Computed values

[WC] Sc6Zn6SnSi2 [C2/m] (remark: doubtful: it includes the strain energy of another functional's geometry): energy of mixing from Sc2Zn2Sn and Sc2Zn2Si in the Cmmm structure = 11.10 meV/atom
[vdW-DF2] Sc6Zn6Sn2Si [C2/m] (remark: doubtful: it includes the strain energy of another functional's geometry): energy of mixing from Sc2Zn2Sn and Sc2Zn2Si in the Cmmm structure = 10.59 meV/atom